DFT results

1. bixbyite indium oxide, Os atom occupying an In lattice site, charge +1, spin 1, on the In site with 6 O at a mean 2.18 Å, about Ci symmetry, nucleus: In with 6 O at 2.12 to 2.29 Å, 3.36 Å from the atom with the most spin, mean of 2 alike: r2SCAN on HSE06 geometries (remark: the isotropic part lacks core polarization) isotropic part of the ¹¹⁵In hyperfine interaction 125 MHz, b(¹¹⁵In) (A∥ = a + 2b) 3.35 MHz